In6P5As [R3] by DFT (PBE) → formation enthalpy -0.23 eV/atom
BiSbI6, 2D slab by MACE-MPA-0 (machine-learned potential) → formation enthalpy -0.61 eV/atom
PbK4O4 [P-1] by AM05 → formation enthalpy -1.38 eV/atom
Al6NbTa [C2/m] by DFT (PBE) → formation enthalpy -0.37 eV/atom
Pt2Mo [Immm] by DFT (PBE) → formation enthalpy -0.37 eV/atom
rutile molybdenum dioxide by DFT (PBEsol) → formation enthalpy -1.98 eV/atom; vs experiment: formation enthalpy = -130 kcal/mol (tetragonal, TiO2 type, 298 K)
Ga10P8SbAs [Pm] by SCAN (remark: doubtful: it includes the strain energy of another functional's geometry) → formation enthalpy -0.38 eV/atom
ZrHf2N2 [P2/m] by PW91 (remark: doubtful: it includes the strain energy of another functional's geometry) → formation enthalpy -1.48 eV/atom
ε-gallium telluride [P-6m2] by PBEsol+D3 (remark: doubtful: it includes the strain energy of another functional's geometry) → formation enthalpy -0.31 eV/atom; vs experiment: GaTe (C2/m): formation enthalpy = -78.8 kJ/mol, or -0.40835 eV/atom (298 K, calorimetry)
double perovskite TiLa2MgO6 by DFT (PBE) (remark: doubtful: it includes the strain energy of another functional's geometry) → formation enthalpy -3.18 eV/atom
Ge3Sn [P-3m1] by DFT (PBE) (remark: doubtful: it includes the strain energy of another functional's geometry) → formation enthalpy 0.06 eV/atom
ZnCd3Se2S2 [Pmm2] by revTPSS (remark: doubtful: it includes the strain energy of another functional's geometry) → formation enthalpy -0.57 eV/atom
CaCdCl4 [C2/m], sheet, 1 layer by PET-OMat-S+D3(BJ) (machine-learned potential) → formation enthalpy -1.96 eV/atom
TiCaN2 [I-42d] by DFT (PBEsol) → formation enthalpy -1.46 eV/atom
Sn2Zr2SrBa3O12 [I4mm] by DFT (PBE) (remark: doubtful: it includes the strain energy of another functional's geometry) → formation enthalpy -2.74 eV/atom
beta-copper mercury iodide by DFT-LDA → formation enthalpy -0.52 eV/atom
NbSiC2 [P3m1] by r2SCAN meta-GGA → formation enthalpy -0.12 eV/atom
Mo2S3Te [Cm] by r²SCAN+D3(BJ) → formation enthalpy -0.85 eV/atom
cadmium chloride [R-3m], 2D slab, 1-layer slab by PBE+D3(BJ) → formation enthalpy -1.16 eV/atom
InAlSc2O6 [Cm] by DFT (PBE) → formation enthalpy -2.79 eV/atom
Ni2Pd3PtSi3 [Amm2] by DFT (PBEsol) → formation enthalpy -0.72 eV/atom
BiAsSeTe2 [R3m] by r2SCAN meta-GGA (remark: doubtful: it includes the strain energy of another functional's geometry) → formation enthalpy -0.14 eV/atom
CuAlTe2 [I-42d] by PET-OMAD-S (machine-learned potential) → formation enthalpy -0.28 eV/atom
Si8CGe7 [Amm2] by MACE-MPA-0 (machine-learned potential) → formation enthalpy 0.14 eV/atom